Relaxed structures from a DFT study of a Ga vacancy near the interface of Al2O3 on Ga-terminated GaAs(001)

They can include metastable forms and reference structures, such as a clean host or a free molecule. Learned potentials proposed many of the starting structures, and made any amorphous part.

A periodic cell (Al56As48Ga55H2O95, charge -1), relaxed in HSE06:
256
Lattice="11.3358 0 0 0 11.3358 0 -0.0466 0.1965 31.2178" pbc="T T T"
Ga 8.676 8.692 0.134
Ga 8.165 2.76 0.235
Ga 2.588 8.817 0.198
O 1.702 4.067 0.26
Ga 5.803 5.502 0.268
Ga 0.14 11.241 0.281
Ga 5.284 0.468 0.502
Ga 2.851 2.9 0.989
As 9.808 4.31 1.357
As 1.257 7.165 1.448
As 7.056 7.273 1.449
As 4.098 10.056 1.688
As 9.888 10.067 1.715
As 1.314 1.33 1.905
As 6.968 1.494 1.869
As 4.367 4.467 1.916
Ga 8.45 5.759 2.88
Ga 11.206 2.983 2.957
Ga 2.686 5.863 3.002
Ga 11.289 8.546 3.022
Ga 5.604 8.614 2.971
Ga 8.448 0.064 3.169
Ga 5.691 2.999 3.306
Ga 2.778 11.353 3.273
As 1.311 4.374 4.41
As 9.83 7.146 4.409
As 4.143 7.257 4.429
As 9.834 1.59 4.479
As 7.123 4.468 4.54
As 6.983 9.983 4.494
As 4.187 1.536 4.574
As 1.307 9.938 4.555
Ga 5.61 0.109 5.944
Ga 11.249 0.125 5.871
Ga 2.719 2.977 5.895
Ga 8.459 2.981 5.944
Ga 5.569 5.841 5.851
Ga 11.246 5.772 5.866
Ga 8.425 8.562 5.869
Ga 2.767 8.605 5.955
As 1.318 1.535 7.305
As 7.016 1.563 7.327
As 4.16 4.416 7.267
As 9.857 4.388 7.349
As 1.314 7.188 7.315
As 6.977 7.211 7.314
As 9.831 10.03 7.264
As 4.166 10.057 7.348
Ga 8.445 0.116 8.698
Ga 11.245 2.936 8.741
Ga 5.575 3.014 8.701
Ga 2.741 5.794 8.721
Ga 8.385 5.788 8.734
Ga 5.582 8.641 8.747
Ga 11.238 8.637 8.723
Ga 2.749 0.154 8.753
As 4.162 1.629 10.124
As 1.328 4.364 10.111
As 4.131 7.235 10.136
As 9.786 7.229 10.124
As 7.031 10.063 10.111
As 9.817 1.525 10.154
As 6.975 4.392 10.18
As 1.321 10.056 10.152
Ga 5.661 0.231 11.455
Ga 11.197 5.759 11.475
Ga 11.252 0.138 11.586
Ga 8.384 2.924 11.588
Ga 2.74 3.024 11.586
Ga 5.54 5.852 11.574
Ga 2.727 8.64 11.596
Ga 8.378 8.631 11.584
As 4.246 10.179 12.811
As 9.821 4.365 12.932
As 1.236 7.141 12.912
As 1.322 1.598 12.984
As 6.962 1.553 13.047
As 4.11 4.481 13.009
As 6.916 7.271 13.017
As 9.837 10.025 12.98
Ga 2.862 0.197 14.279
Ga 8.283 5.676 14.312
Ga 11.271 3.043 14.425
Ga 5.514 3.068 14.425
Ga 11.156 8.49 14.385
Ga 5.559 8.864 14.391
Ga 8.446 11.419 14.415
Ga 2.641 5.854 14.469
As 1.67 9.759 15.482
As 3.55 7.959 15.581
As 9.952 1.481 15.783
As 6.786 4.55 15.809
As 9.684 7.019 15.77
As 4.084 1.647 15.869
As 7.103 10.054 15.949
As 1.336 4.362 15.984
Ga 8.146 2.892 16.874
Ga 0.37 11.412 16.93
Ga 5.77 0.407 17.135
Ga 0.013 5.995 17.298
Ga 8.183 8.156 17.345
Ga 2.424 2.645 17.554
Ga 4.645 7.202 17.589
H 4.412 5.679 17.774
O 0.746 7.559 17.824
O 6.971 1.716 17.855
O 6.528 7.62 18.006
O 1.372 1.147 18.151
O 11.127 10.451 18.368
O 8.602 3.615 18.483
O 4.743 11.14 18.497
Al 11.245 8.729 18.745
O 9.438 8.196 18.771
O 11.138 4.964 18.859
O 2.862 3.661 19.082
O 4.362 8.215 19.097
Al 7.462 2.329 19.498
O 1.882 9.817 19.639
Al 1.006 11.322 19.604
Al 9.888 3.813 19.708
Al 6.083 7.759 19.786
Al 5.209 0.306 20.035
Al 1.209 4.655 19.993
O 6.25 3.684 20.053
Al 3.421 9.284 20.095
Al 4.386 3.508 20.153
O 6.898 0.587 20.31
O 9.059 2.215 20.314
O 0.284 3.078 20.329
O 2.046 6.316 20.341
O 7.619 6.919 20.323
O 5.351 6.238 20.528
Al 9.121 7.746 20.531
O 11.178 8.381 20.558
O 4.406 1.814 20.666
O 6.17 9.284 20.727
Al 7.044 5.272 20.772
O 10.868 11.244 20.783
O 8.931 4.809 20.905
O 1.824 0.879 21.038
Al 3.681 6.372 21.096
O 8.817 9.369 21.189
O 4.137 10.685 21.175
Al 7.426 10.486 21.349
Al 9.725 1.099 21.391
O 3.574 4.493 21.359
Al 0.694 6.962 21.367
O 0.229 5.245 21.534
O 3.645 8.191 21.536
Al 10.485 9.745 21.607
Al 0.903 2.216 21.704
Al 3.393 0.922 21.808
O 9.866 7.098 22.139
O 8.568 0.259 22.308
Al 5.076 9.277 22.312
Al 9.943 5.257 22.372
O 10.77 1.828 22.636
O 6.725 5.152 22.567
O 2.139 2.787 22.815
O 1.159 7.612 22.944
O 3.734 6.256 23.029
O 6.488 10.357 22.956
Al 3.201 4.316 23.097
O 6.121 7.905 23.117
O 6.759 2.094 23.277
O 10.862 9.667 23.32
O 9.078 3.86 23.358
Al 5.572 6.263 23.364
O 4.026 0.85 23.467
Al 7.302 3.772 23.526
Al 2.818 7.822 23.595
O 3.807 9.39 23.691
Al 7.62 0.398 23.826
O 4.708 3.767 23.818
Al 10.728 7.574 23.794
Al 9.876 2.448 24.037
O 10.732 5.786 23.998
Al 5.266 1.941 24.203
Al 7.2 8.918 24.156
O 1.535 0.716 24.257
Al 0.435 10.694 24.479
Al 3.139 10.887 24.515
Al 1.585 2.573 24.617
O 2.138 4.402 24.564
O 8.308 10.224 24.612
O 8.812 7.819 24.715
O 8.784 1.424 24.893
O 11.213 3.073 24.978
O 5.38 6.16 25.095
O 1.801 9.767 25.059
O 6.428 0.523 25.246
O 6.935 4.188 25.179
Al 10.943 4.798 25.382
O 2.415 7.186 25.359
O 11.095 8.155 25.53
Al 9.555 9.381 25.49
Al 5.137 4.345 25.596
O 6.157 8.937 25.667
O 4.912 2.551 25.829
O 10.654 10.786 25.821
Al 2.316 5.48 25.955
O 3.991 11.352 26.01
Al 1.43 8.45 26.146
O 9.475 5.134 26.327
Al 5.897 7.293 26.34
Al 7.754 1.174 26.423
O 2.093 2.278 26.387
Al 5.678 10.542 26.371
Al 9.018 7.117 26.496
Al 3.749 1.665 26.685
Al 7.716 4.571 26.721
O 3.772 4.868 26.674
O 0.702 5.252 26.708
O 7.405 6.504 26.829
O 7.952 2.781 27.08
O 8.954 8.92 27.097
Al 10.558 11.08 27.548
O 4.626 7.223 27.561
O 6.064 4.547 27.723
O 2.119 8.98 27.724
O 6.691 11.505 27.658
O 9.1 0.681 27.826
Al 0.906 2.284 27.764
O 4.888 9.821 27.875
O 0.727 0.544 28.014
O 10.722 3.164 27.986
O 10.003 6.917 27.986
Al 10.468 5.18 28.06
O 4.366 1.645 28.314
Al 4.514 5.541 28.259
Al 9.067 2.634 28.426
Al 3.775 8.539 28.372
O 11.042 9.703 28.518
O 8.649 4.526 28.705
Al 9.707 8.543 28.753
Al 4.89 11.295 28.796
Al 1.448 10.322 28.888
O 1.876 2.797 29.144
Al 6.97 4.859 29.228
O 3.109 5.315 29.2
Al 7.735 11.458 29.215
O 3.046 11.231 29.304
Al 3.127 1.652 29.577
O 0.144 5.34 29.561
O 5.728 6.046 29.68
O 8.453 9.838 29.705
Al 1.741 4.539 29.802
O 8.334 1.856 29.889
O 3.522 8.433 30.049
O 6.055 11.435 30.123
H 10.79 0.96 30.37
O 9.805 7.719 30.456
O 1.185 10.131 30.686
O 6.904 4.223 30.865
O 3.917 1.932 31.1
Ga 10.882 6.253 31.106

A periodic cell (Al56As48Ga55H2O95, charge -2, net moment 1 μB), relaxed in HSE06:
256
Lattice="11.3358 0 0 0 11.3358 0 -0.0466 0.1965 31.2178" pbc="T T T"
Ga 8.683 8.705 0.141
O 1.735 4.13 0.226
Ga 2.612 8.823 0.165
Ga 8.157 2.777 0.262
Ga 5.787 5.552 0.292
Ga 0.158 11.243 0.269
Ga 5.255 0.484 0.491
Ga 2.85 2.927 0.947
As 9.818 4.321 1.369
As 1.271 7.182 1.451
As 7.068 7.293 1.48
As 4.093 10.059 1.692
As 9.903 10.076 1.721
As 1.323 1.352 1.889
As 6.953 1.487 1.878
As 4.361 4.47 1.925
Ga 8.456 5.761 2.895
Ga 11.206 2.983 2.966
Ga 2.684 5.859 3.009
Ga 11.293 8.549 3.029
Ga 5.605 8.622 2.986
Ga 8.444 0.061 3.172
Ga 2.768 0.023 3.268
Ga 5.686 2.996 3.312
As 1.315 4.364 4.426
As 9.841 7.141 4.425
As 4.151 7.243 4.443
As 9.835 1.58 4.489
As 6.991 9.976 4.512
As 4.186 1.523 4.584
As 7.123 4.46 4.552
As 1.308 9.94 4.566
Ga 11.242 0.113 5.894
Ga 2.717 2.954 5.911
Ga 5.572 5.821 5.878
Ga 11.249 5.758 5.882
Ga 8.429 8.546 5.889
Ga 5.605 0.091 5.958
Ga 8.455 2.967 5.953
Ga 2.769 8.59 5.957
As 1.319 1.513 7.333
As 7.017 1.539 7.338
As 4.165 4.376 7.292
As 1.327 7.167 7.326
As 6.987 7.188 7.342
As 9.832 10.008 7.294
As 9.861 4.364 7.361
As 4.168 10.023 7.362
Ga 8.431 0.091 8.723
Ga 5.572 2.958 8.735
Ga 2.741 5.756 8.736
Ga 11.254 8.611 8.742
Ga 2.74 0.101 8.772
Ga 11.241 2.917 8.768
Ga 8.403 5.76 8.761
Ga 5.578 8.608 8.775
As 1.318 4.348 10.142
As 9.822 7.196 10.149
As 7.014 10.042 10.143
As 4.159 1.545 10.154
As 9.822 1.487 10.174
As 6.989 4.344 10.188
As 4.14 7.175 10.156
As 1.328 10.01 10.197
Ga 5.608 0.136 11.551
Ga 11.241 0.096 11.627
Ga 2.712 2.942 11.571
Ga 8.39 2.883 11.608
Ga 5.557 5.786 11.592
Ga 11.235 5.763 11.559
Ga 2.729 8.554 11.63
Ga 8.405 8.614 11.572
As 4.24 10.009 12.91
As 1.314 1.552 13.015
As 9.825 4.327 12.959
As 4.098 4.377 12.967
As 1.282 7.115 13.033
As 6.964 7.235 12.98
As 9.827 9.979 13.018
As 6.964 1.509 13.071
Ga 8.34 5.725 14.306
Ga 2.771 11.354 14.284
Ga 5.44 2.967 14.413
Ga 11.269 3.026 14.471
Ga 2.753 5.758 14.51
Ga 11.19 8.515 14.487
Ga 5.572 8.648 14.487
Ga 8.421 11.373 14.453
As 6.772 4.533 15.73
As 1.518 9.845 15.682
As 4.083 1.444 15.779
As 9.839 1.525 15.795
As 9.738 6.97 15.83
As 3.935 7.451 15.817
As 1.373 4.312 16.011
As 7.112 9.973 16.004
Ga 0.231 0.134 16.937
Ga 8.104 2.905 16.912
Ga 5.761 0.331 17.157
Ga 5.462 6.221 17.235
Ga 2.529 2.506 17.402
Ga 0.111 5.977 17.396
Ga 8.26 8.129 17.396
O 0.702 7.623 17.806
O 6.897 1.725 17.889
O 1.291 1.212 18.113
O 6.636 7.483 18.066
H 4.928 5.374 18.419
O 11.049 10.495 18.416
O 8.623 3.647 18.494
O 3.613 3.306 18.564
O 4.744 10.971 18.625
Al 11.244 8.773 18.784
O 9.451 8.185 18.856
O 11.22 5.021 18.989
O 4.27 8.042 19.33
O 2.028 9.988 19.402
Al 7.492 2.346 19.518
Al 3.693 9.692 19.55
Al 0.986 11.37 19.559
Al 9.971 3.807 19.714
Al 6.045 7.705 19.829
Al 5.279 0.405 20.096
Al 4.401 3.502 20.069
O 6.326 3.711 20.125
O 6.964 0.614 20.278
O 9.101 2.225 20.291
Al 1.25 4.759 20.296
O 1.907 6.512 20.324
O 0.303 3.138 20.386
O 7.589 6.86 20.374
Al 9.068 7.755 20.579
O 11.268 8.544 20.595
O 6.19 9.309 20.642
Al 3.578 6.97 20.684
O 4.485 1.855 20.764
Al 7.22 5.178 20.837
O 10.87 11.297 20.811
O 9.045 4.792 20.945
O 5.248 6.318 20.901
O 1.816 0.916 20.993
O 3.019 4.286 20.985
O 4.178 10.735 21.117
O 8.814 9.367 21.257
Al 9.699 1.119 21.419
Al 7.418 10.484 21.358
Al 0.608 7.072 21.455
Al 10.49 9.802 21.648
Al 3.368 0.898 21.746
Al 0.873 2.203 21.729
O 0.333 5.281 21.753
O 3.518 8.356 21.753
O 9.953 7.098 22.079
O 8.52 0.297 22.312
Al 4.97 9.359 22.312
Al 9.992 5.258 22.454
O 6.82 5.157 22.569
O 10.733 1.842 22.661
O 2.029 2.826 22.854
Al 2.977 4.435 22.875
O 3.523 6.198 22.866
Al 5.423 6.302 22.919
O 6.422 10.422 22.914
O 1.083 7.698 23.028
O 6.077 7.966 23.01
O 6.71 2.121 23.271
O 3.948 0.86 23.399
O 4.59 3.842 23.441
O 9.083 3.871 23.414
O 10.839 9.751 23.361
Al 7.316 3.785 23.549
Al 2.83 7.85 23.468
O 3.808 9.471 23.796
Al 7.568 0.419 23.852
Al 5.072 2.13 23.89
Al 10.73 7.616 23.882
Al 9.88 2.452 24.083
O 10.667 5.83 24.078
Al 7.133 8.94 24.081
O 1.495 0.781 24.295
O 8.292 10.196 24.518
Al 0.402 10.758 24.535
Al 1.577 2.641 24.642
O 2.163 4.437 24.558
Al 3.104 10.937 24.552
O 8.849 7.816 24.7
O 5.263 6.207 24.773
O 8.749 1.453 24.904
O 11.194 3.112 25.021
O 6.762 4.175 25.15
Al 4.94 4.452 25.235
O 1.766 9.876 25.159
O 6.493 0.471 25.332
O 2.418 7.234 25.343
O 4.699 2.648 25.525
Al 10.882 4.822 25.453
Al 9.516 9.403 25.484
O 11.097 8.224 25.581
O 6.118 8.934 25.595
O 10.57 10.842 25.84
Al 2.305 5.538 25.93
O 4 11.41 26.013
Al 5.766 7.257 26.115
Al 1.45 8.485 26.142
Al 5.665 10.534 26.339
O 2.076 2.328 26.412
O 9.386 5.11 26.382
Al 7.735 1.195 26.457
Al 8.905 7.122 26.483
Al 3.761 1.737 26.613
O 3.833 4.939 26.583
Al 7.555 4.567 26.671
O 0.69 5.295 26.714
O 7.277 6.477 26.651
O 7.933 2.822 27.099
O 8.881 8.93 27.085
O 4.638 7.23 27.491
Al 10.53 11.111 27.565
O 6.65 0.21 27.727
O 2.129 8.988 27.744
Al 0.892 2.309 27.77
O 9.067 0.707 27.854
O 6.116 4.541 27.855
O 4.891 9.836 27.85
O 0.704 0.567 28.022
O 10.706 3.179 28.008
O 9.867 6.917 27.999
Al 10.378 5.189 28.12
O 4.392 1.724 28.242
Al 4.581 5.547 28.209
Al 3.804 8.541 28.348
Al 9.044 2.674 28.459
O 11.018 9.717 28.511
Al 9.667 8.566 28.735
Al 4.935 11.351 28.724
O 8.708 4.518 28.879
Al 1.463 10.354 28.853
O 1.871 2.827 29.145
O 3.163 5.3 29.138
O 3.068 11.287 29.246
Al 7.716 11.484 29.246
Al 7.015 4.898 29.318
Al 3.161 1.703 29.515
O 0.161 5.4 29.548
O 5.777 6.122 29.717
O 8.439 9.857 29.724
Al 1.765 4.584 29.758
O 8.317 1.87 29.923
O 3.56 8.426 30.036
O 6.026 11.457 30.135
H 10.777 0.96 30.378
O 9.811 7.741 30.463
O 1.219 10.154 30.66
O 6.886 4.252 30.947
O 3.916 1.962 31.068
Ga 10.896 6.277 31.105

A periodic cell (Al56As48Ga55H2O95, charge -2, net moment 1 μB), relaxed in HSE06:
256
Lattice="11.3358 0 0 0 11.3358 0 -0.0466 0.1965 31.2178" pbc="T T T"
Ga 8.681 8.695 0.145
O 1.763 4.126 0.202
Ga 2.605 8.814 0.186
Ga 8.161 2.762 0.261
Ga 5.789 5.538 0.301
Ga 0.154 11.242 0.279
Ga 5.265 0.48 0.464
Ga 2.863 2.922 0.941
As 9.823 4.303 1.363
As 1.272 7.163 1.449
As 7.074 7.278 1.477
As 4.108 10.056 1.677
As 9.909 10.06 1.719
As 1.337 1.345 1.878
As 6.96 1.462 1.863
As 4.37 4.455 1.932
Ga 8.462 5.741 2.897
Ga 11.215 2.967 2.969
Ga 2.689 5.844 3.018
Ga 11.3 8.531 3.033
Ga 5.611 8.611 2.985
Ga 8.45 0.041 3.175
Ga 5.695 2.969 3.311
Ga 2.78 11.349 3.262
As 1.322 4.346 4.425
As 9.848 7.12 4.42
As 4.158 7.232 4.436
As 9.843 1.561 4.481
As 7.133 4.434 4.544
As 6.997 9.957 4.51
As 4.197 1.503 4.582
As 1.321 9.924 4.554
Ga 11.252 0.091 5.889
Ga 2.727 2.934 5.912
Ga 11.256 5.738 5.887
Ga 5.579 5.8 5.869
Ga 8.435 8.523 5.89
Ga 5.614 0.071 5.964
Ga 8.466 2.945 5.956
Ga 2.775 8.574 5.959
As 1.329 1.489 7.323
As 7.029 1.515 7.336
As 4.176 4.358 7.282
As 1.335 7.147 7.323
As 6.995 7.159 7.331
As 9.844 9.983 7.282
As 9.871 4.34 7.359
As 4.177 10.002 7.361
Ga 8.445 0.06 8.722
Ga 5.585 2.944 8.733
Ga 2.751 5.733 8.736
Ga 11.26 8.587 8.746
Ga 2.749 0.082 8.776
Ga 11.255 2.888 8.767
Ga 8.407 5.733 8.763
Ga 5.586 8.575 8.772
As 4.168 1.537 10.142
As 1.332 4.32 10.134
As 9.823 7.17 10.143
As 7.029 10 10.128
As 9.838 1.455 10.165
As 6.998 4.319 10.192
As 4.148 7.148 10.154
As 1.337 9.984 10.192
Ga 5.627 0.114 11.514
Ga 11.236 5.729 11.549
Ga 8.409 2.848 11.607
Ga 2.729 2.93 11.584
Ga 5.559 5.76 11.605
Ga 2.736 8.528 11.634
Ga 8.404 8.572 11.587
Ga 11.254 11.403 11.632
As 4.256 10.006 12.874
As 1.333 1.523 13.01
As 6.985 1.453 13.04
As 4.128 4.339 12.992
As 9.842 4.293 12.952
As 1.281 7.076 13.02
As 6.981 7.179 13.002
As 9.84 9.94 13.013
Ga 8.299 5.591 14.343
Ga 2.789 11.331 14.281
Ga 5.528 2.931 14.421
Ga 5.606 8.661 14.45
Ga 8.451 11.348 14.449
Ga 11.278 2.986 14.468
Ga 2.751 5.721 14.513
Ga 11.188 8.473 14.487
As 3.753 7.658 15.663
As 1.543 9.801 15.666
As 4.117 1.413 15.771
As 9.861 1.492 15.813
As 6.709 4.51 15.794
As 9.702 6.921 15.816
As 1.38 4.283 16.016
As 7.118 9.957 15.994
Ga 0.278 0.117 16.936
Ga 8.082 2.889 16.87
Ga 5.748 0.276 17.197
Ga 2.585 2.486 17.398
Ga 0.091 5.964 17.361
Ga 8.201 8.082 17.378
Ga 4.829 6.895 17.633
O 0.714 7.594 17.805
O 6.906 1.688 17.904
O 1.351 1.184 18.12
O 6.577 7.557 18.139
H 4.681 5.449 18.188
O 11.114 10.477 18.426
O 8.661 3.597 18.472
O 3.619 3.321 18.585
O 4.771 10.934 18.672
O 9.441 8.182 18.817
Al 11.237 8.749 18.756
O 11.225 5.027 18.985
O 4.308 7.899 19.217
Al 7.529 2.343 19.491
O 2.081 9.943 19.471
Al 1.072 11.337 19.56
Al 10.003 3.784 19.681
Al 3.698 9.541 19.834
Al 6.106 7.669 19.92
Al 5.264 0.466 20.083
Al 4.447 3.56 20.06
O 6.376 3.738 20.114
O 6.965 0.62 20.312
O 9.134 2.212 20.292
Al 1.242 4.797 20.276
O 1.881 6.555 20.334
O 0.353 3.15 20.382
O 7.649 6.842 20.387
Al 9.126 7.76 20.55
O 11.204 8.509 20.587
O 6.176 9.283 20.678
O 4.511 1.935 20.779
Al 7.303 5.16 20.844
Al 3.564 6.862 20.823
O 10.93 11.283 20.817
O 9.106 4.764 20.932
O 1.88 0.916 21.008
O 3.06 4.408 20.972
O 5.275 6.29 20.956
O 8.807 9.36 21.241
O 4.262 10.834 21.203
Al 7.418 10.485 21.326
Al 9.769 1.116 21.398
O 3.619 8.521 21.419
Al 0.595 7.076 21.475
Al 10.478 9.809 21.64
Al 0.942 2.211 21.708
Al 3.427 0.996 21.805
O 0.361 5.275 21.786
O 9.956 7.084 22.101
O 8.603 0.263 22.298
Al 5.007 9.345 22.292
Al 9.994 5.235 22.457
O 6.973 5.203 22.582
O 10.797 1.849 22.651
O 2.165 2.798 22.825
Al 2.998 4.52 22.845
O 3.416 6.407 22.768
O 6.483 10.404 22.938
Al 5.426 6.183 22.958
O 1.05 7.739 23.049
O 6.059 7.934 23.022
O 6.731 2.085 23.281
O 4.686 4.317 23.349
O 9.08 3.833 23.424
O 10.796 9.755 23.37
O 4.007 0.772 23.452
Al 7.288 3.769 23.534
Al 2.732 7.845 23.652
O 3.753 9.386 23.737
Al 7.683 0.376 23.811
Al 10.677 7.604 23.871
Al 9.91 2.437 24.061
O 10.652 5.821 24.09
Al 7.141 8.905 24.078
Al 5.343 1.604 24.229
O 1.522 0.75 24.287
O 2.167 4.461 24.517
Al 0.401 10.743 24.519
Al 3.09 10.89 24.523
Al 1.623 2.641 24.603
O 8.256 10.206 24.621
O 8.823 7.827 24.69
O 5.239 6.28 24.817
O 8.796 1.409 24.901
O 11.227 3.1 24.994
O 6.739 4.16 25.148
Al 4.928 4.488 25.15
O 1.757 9.82 25.141
O 6.434 0.545 25.255
O 4.585 2.676 25.372
Al 10.869 4.797 25.45
O 2.37 7.213 25.402
Al 9.521 9.391 25.509
O 11.061 8.2 25.591
O 6.112 8.954 25.6
O 10.595 10.82 25.849
Al 2.296 5.492 25.954
O 4.027 11.428 25.969
Al 5.777 7.28 26.143
Al 1.392 8.475 26.192
Al 7.802 1.173 26.448
O 2.061 2.338 26.39
O 9.376 5.098 26.379
Al 5.671 10.519 26.361
Al 8.911 7.105 26.488
Al 3.737 1.777 26.575
O 3.842 4.905 26.562
Al 7.537 4.559 26.663
O 0.682 5.251 26.715
O 7.279 6.475 26.664
O 7.935 2.804 27.076
O 8.877 8.909 27.097
O 4.636 7.228 27.501
Al 10.545 11.104 27.571
O 6.687 11.501 27.633
O 9.078 0.695 27.837
Al 0.882 2.312 27.755
O 2.118 8.991 27.756
O 4.862 9.837 27.843
O 6.115 4.522 27.856
O 0.713 0.567 28.019
O 10.692 3.167 27.997
O 9.882 6.904 27.995
Al 10.37 5.174 28.123
O 4.391 1.721 28.192
Al 4.579 5.534 28.193
Al 3.791 8.524 28.358
Al 9.031 2.677 28.458
O 11.021 9.705 28.507
Al 9.666 8.552 28.744
Al 4.877 11.342 28.721
O 8.698 4.506 28.87
Al 1.46 10.356 28.874
O 1.875 2.842 29.111
O 3.124 5.333 29.075
O 3.06 11.31 29.238
Al 7.712 11.466 29.222
Al 7.005 4.885 29.321
Al 3.166 1.732 29.492
O 0.148 5.385 29.547
Al 1.76 4.594 29.74
O 5.753 6.094 29.716
O 8.434 9.849 29.714
O 8.301 1.855 29.899
O 3.555 8.446 30.04
O 6.019 11.466 30.073
H 10.772 0.939 30.369
O 9.807 7.731 30.457
O 1.222 10.154 30.665
O 6.889 4.238 30.946
O 3.938 1.974 31.033
Ga 10.891 6.264 31.113
